First-principles data

Compound & Symmetry & System & Method & Result \\
\hline
monoclinic cesium calcium cadmium selenide (Cs$_{2}$CaCd$_{2}$Se$_{4}$) & C2/m & biaxially strained by -2% in the (010) plane & GGA-PBEsol & lowest optical phonon at the zone centre (negative if imaginary) 46.13 cm⁻¹; mean electronic relative permittivity 5.545; long-wavelength refractive index (mean over directions) 2.355 \\
monoclinic Si$_{3}$C$_{2}$ & Cm & biaxially strained by -1.6% in the (001) plane & GGA-PBEsol & density of states within about 0.2 eV of the Fermi level 0.141 states/eV per atom; energy relative to the unstrained cell 5.121 meV/atom; mean in-plane stress, positive in tension -4.499 GPa \\